[r2SCAN meta-GGA] In8Ag2As7Te3 (Cm): energy above competing phases = 40 meV/atom, states at Fermi level = 0.15 per eV per atom
[r²SCAN+rVV10] Ba2CaCu2Si2 (Immm): net magnetic moment = 0.0 μB/atom
[r²SCAN+rVV10] AlZnPt2 (I4/mmm): density = 14.24 g/cm³, energy above competing phases = 26 meV/atom, cohesive energy = 5.26 eV/atom, states at Fermi level = 0.20 per eV per atom
[r2SCAN meta-GGA] Mn2LiSi (F-43m): formation energy = -0.2 eV/atom
[r²SCAN+rVV10] AuP5O13 (Pc): density = 3.90 g/cm³, energy above competing phases = 34 meV/atom, cohesive energy = 5.06 eV/atom
[r2SCAN meta-GGA] Al3NbZrSc (R3m): calculated band gap = 0.0 eV
[r2SCAN meta-GGA] Zr2LaN3 (P6_3/mmc): bulk modulus = 209 GPa
[r²SCAN+rVV10] Ti5Sc2Mg2O2N7 (I4/mmm): volume = 10 Å³/atom